Computed values

formula; system; functional; remark; thermodynamic energy threshold E_thr at 0 K [eV]
electron-capture-induced dissociation of vapor-phase Cu(PH3) into PH3 and Cu⁻; -; B2GP-PLYP-D3(BJ)//ωB97X-D3(BJ); not checked against measurements; -0.57
gas-phase dissociative electron attachment e⁻ + AlMe2(OSiH3) → AlMe(OSiH3)⁻ + CH3; -; B2GP-PLYP-D3(BJ)//ωB97X-D3(BJ); not checked against measurements; 2.28
dissociative ionization of gas-phase TaOF3 by electron impact to give TaOF2⁺ + F + 2e⁻; -; CCSD(T)//ωB97X-D3(BJ); not checked against measurements; 15.50
SnH2(NCO) + H⁻ channel of DEA to gaseous SnH3(NCO); -; B2GP-PLYP-D3(BJ)//ωB97X-D3(BJ); not checked against measurements; 2.57
gas-phase ion-pair formation e⁻ + Mo(CO)4(CNMe) → Mo(CO)3(CNMe)⁻ + CO⁺ + e⁻; CNMe: methyl isocyanide; r2SCAN-D4//ωB97X-D3(BJ); not checked against measurements; 14.13
dissociative electron capture by gaseous RuOBr4 to give RuBr4⁻ and atomic oxygen; -; B2GP-PLYP-D3(BJ)//ωB97X-D3(BJ); "not checked against measurements; a ground state's spin is unsure"; 0.35
gas-phase dissociative electron attachment e⁻ + SeH(SMe) → Se(SMe) + H⁻; -; B2GP-PLYP-D3(BJ)//ωB97X-D3(BJ); not checked against measurements; 2.15
gas-phase dissociative electron attachment e⁻ + ReO3Me → ReO3⁻ + CH3; -; ωB97M-V//ωB97X-D3(BJ); not checked against measurements; -0.17
gas-phase dissociative electron attachment e⁻ + ZrCl(OMe) → ZrCl⁻ + OCH3; -; ωB97M-V//ωB97X-D3(BJ); "not checked against measurements; a ground state's spin is unsure"; 4.05
gas-phase dissociative electron attachment e⁻ + [AlMe2Cl]2 → AlMe2Cl⁻ + AlMe2Cl; -; CCSD(T)//ωB97X-D3(BJ); not checked against measurements; 0.95
electron-impact polar dissociation of Au(OH) gas to OH⁻ + Au⁺; -; r2SCAN-D4//ωB97X-D3(BJ); not checked against measurements; 10.47
SiF3(NH3) + F⁻ channel of DEA to gaseous SiF4(NH3); -; B2GP-PLYP-D3(BJ)//ωB97X-D3(BJ); not checked against measurements; 3.46
gas-phase EI fragmentation pathway CF2CFCF2 + e⁻ → CF2CFCF + F⁺ + 2e⁻; parent molecule: pentafluoroallyl radical; r2SCAN-D4//ωB97X-D3(BJ); not checked against measurements; 22.16
gas-phase dissociative electron attachment e⁻ + InMe(NiPr2) → In(NiPr2) + CH3⁻; -; PBE0-D3(BJ)//ωB97X-D3(BJ); not checked against measurements; 0.81
gas-phase dissociative ionization e⁻ + MoO2MeCl → Mo(O)MeCl + O⁺ + 2 e⁻; -; PBE0-D3(BJ)//ωB97X-D3(BJ); not checked against measurements; 20.03
formation of the WF4⁺/Cl⁻ ion pair in electron collisions with free WF4Cl molecules; -; PBE0-D3(BJ)//ωB97X-D3(BJ); not checked against measurements; 8.68
gas-phase ion-pair formation e⁻ + GeMeI3 → GeI3⁻ + CH3⁺ + e⁻; -; CCSD(T)//ωB97X-D3(BJ); not checked against measurements; 9.05
gas-phase dissociative ionization e⁻ + ZnHPh → ZnPh + H⁺ + 2 e⁻; -; ωB97M-V//ωB97X-D3(BJ); not checked against measurements; 16.85
PH(NH2) + H⁻ channel of DEA to gaseous PH2(NH2); -; PBE0-D3(BJ)//ωB97X-D3(BJ); "not checked against measurements; a structure keeps a stray imaginary mode"; 2.45
gas-phase dissociative ionization e⁻ + W(CO)4(CNMe) → W(CO)3(CNMe)⁺ + CO + 2 e⁻; CNMe: methyl isocyanide; PBE0-D3(BJ)//ωB97X-D3(BJ); not checked against measurements; 9.33
gas-phase dissociative ionization e⁻ + SiH3(CH2Ph) → SiH2(CH2Ph)⁺ (rearranged) + H + 2 e⁻; -; r2SCAN-D4//ωB97X-D3(BJ); not checked against measurements; 10.16
the gas-phase dissociative ionization e⁻ + SbF → Sb⁺ + F + 2 e⁻; -; r2SCAN-D4//ωB97X-D3(BJ); "not checked against measurements; an atom's spin-orbit lowering may be too small"; 13.08
gas-phase dissociative electron attachment e⁻ + SiMe2(nBu) → SiMe(nBu)⁻ + CH3; -; B2GP-PLYP-D3(BJ)//ωB97X-D3(BJ); not checked against measurements; 2.25
the gas-phase dissociative ionization e⁻ + In(tBu)2 → In(tBu) + tBu⁺ + 2 e⁻; -; ωB97M-V//ωB97X-D3(BJ); not checked against measurements; 7.34
the gas-phase ion-pair formation e⁻ + C3F3 → CF2⁺ + C2F⁻ + e⁻; parent molecule: trifluoropropargyl radical; r2SCAN-D4//ωB97X-D3(BJ); not checked against measurements; 12.47
the gas-phase dissociative ionization e⁻ + MgBr(OH) → Mg(OH)⁺ + Br + 2 e⁻; -; B2GP-PLYP-D3(BJ)//ωB97X-D3(BJ); not checked against measurements; 11.59
CF3CF + F⁻ channel of DEA to gaseous C2F5; parent molecule: pentafluoroethyl radical; r2SCAN-D4//ωB97X-D3(BJ); not checked against measurements; 1.86
gas-phase dissociative ionization e⁻ + GeHMeCl → GeMeCl⁺ + H + 2 e⁻; -; r2SCAN-D4//ωB97X-D3(BJ); not checked against measurements; 10.59
gas-phase dissociative ionization e⁻ + SH(NEt2) → S(NEt2)⁺ + H + 2 e⁻; -; r2SCAN-D4//ωB97X-D3(BJ); not checked against measurements; 10.22
electron-induced dipolar dissociation of gaseous MoH4 into H⁻ and rearranged MoH3⁺; -; PBE0-D3(BJ)//ωB97X-D3(BJ); not checked against measurements; 9.31
dissociative ionization of gaseous Ti(NH3) to Ti + NH3⁺ + 2 e⁻ by electron impact; -; PBE0-D3(BJ)//ωB97X-D3(BJ); "not checked against measurements; a ground state's spin is unsure"; 10.80
gas-phase dissociative electron attachment e⁻ + AlMe(NMe3) → Al(NMe3) + CH3⁻; -; CCSD(T)//ωB97X-D3(BJ); not checked against measurements; 2.92